First-principles data

When TaAuO2F2 [Cmmm] is calculated with HSE06, the calculated smallest direct gap is 2.90 eV.